Calculated properties

HSE06 hybrid DFT gives K2NiF4-type Rb2MgF4 in I4/mmm (+3% uniaxial strain along [100]) a calculated smallest direct gap of 8.523 eV, an energy relative to the unstrained cell of 2.809 meV/atom and a uniaxial stress, positive in tension of 1.754 GPa. DD-RSH-CAM+SOC gives RbScTe<sub>2</sub> in R-3m a calculated smallest direct gap of 2.339 eV. DSH gives LaSc2In3N6 in P3m1 a calculated smallest direct gap of 1.990 eV. DFT (PBEsol) predicts that MoW<sub>2</sub>B<sub>6</sub> in R-3m has a calculated band gap of 0.00 eV. rev-vdW-DF2 predicts that Sr<sub>2</sub>CuZnN in P4/mmm has a density of states within about 0.2 eV of the Fermi level of 0.714 states/eV per atom. EAM (force field) gives Zr<sub>5</sub>Co in P4/mmm (under +4.5% shear between [100] and [001]) (remark: without LO-TO splitting) a top optical phonon of 223 cm⁻¹. DFT (PBEsol) predicts that BAl<sub>2</sub>N<sub>3</sub> in Cc has a static permittivity of 9.4. HSE06 hybrid DFT predicts that WTaSi2C4 in P3m1 has an energy of formation of 0.13 eV per atom. r2SCAN meta-GGA predicts that MgNiO<sub>2</sub> in I4<sub>1</sub>/amd (+1% (001) biaxial strain) (remark: not the ground state) has a calculated band gap of 1.26 eV. DFT (PBEsol) gives InGa<sub>3</sub>N<sub>3</sub>As in P3m1 a volume of 14.8 Å³ per atom. PET-MAD-S 1.6 (machine-learned potential) gives Sc2InAl2N5 in R-3m (remark: doubtful: the k-mesh, or the interpolation on it, may be too coarse) a mean lattice thermal conductivity at 300 K of 9.987 W/(m K), a lattice thermal conductivity along the c axis at 300 K of 7.256 W/(m K) and a mean lattice thermal conductivity at 300 K with a single isotope of each element of 9.992 W/(m K). DFT-LDA gives Ti<sub>6</sub>Zn<sub>2</sub>C in P-62m a density of states within about 0.2 eV of the Fermi level of 1.289 states/eV per atom. rVV10 predicts that dehydroxylated pyrophyllite (Al<sub>2</sub>Si<sub>4</sub>O<sub>11</sub>) in P-1 has an energy of formation of -2.95 eV per atom. r2SCAN meta-GGA gives SrAl2Po4 in I422 a hole mass (harmonic mean over directions) of 0.228 m_e. MS-PBEl predicts that CsRbMgCdP<sub>2</sub> in Pmm2 has a volume of 30.0 Å³ per atom. r2SCAN-L predicts that Cu<sub>2</sub>HfP<sub>2</sub> in P-3m1 (under an applied pressure of 2 GPa) has a volume of 15.1 Å³ per atom. WC gives K2NaAs in F-43m a calculated band gap of 0.62 eV. PET-OMat-S (machine-learned potential) gives Lu<sub>2</sub>NiZnSi<sub>2</sub> in Pmm2 a volume of 17.9 Å³ per atom. DD-r2SCANH predicts that zinc-blende CdS (+2.4% strain along the [111] axis, no transverse cell relaxation) has a calculated band gap of 2.51 eV. In experiments on unstrained CdS (β, zincblende, F-43m), the band gap is 2.5 eV. DFT-LDA gives ScGaAl<sub>2</sub>N<sub>4</sub> in R3m (+1.5% (0001) biaxial strain) an energy relative to the unstrained cell of 6.191 meV/atom and a mean in-plane stress, positive in tension of 5.840 GPa. DFT-LDA predicts that InGa4P2As3 in R3m has a hole mass (harmonic mean over directions) of 0.070 m_e. DFT (PBEsol) gives PtAuAl<sub>2</sub> in Fm-3m a volume of 15.0 Å³ per atom. BEEF-vdW gives InGaBi<sub>2</sub>S<sub>2</sub> in Cm (remark: doubtful) a hole mass (harmonic mean over directions) of 0.217 m_e. r2SCAN+D3(BJ) predicts that MgGa<sub>2</sub>Se<sub>2</sub>Te<sub>2</sub> in C2 (+2% (100) biaxial strain) (remark: without LO-TO splitting) has a top optical phonon of 268 cm⁻¹.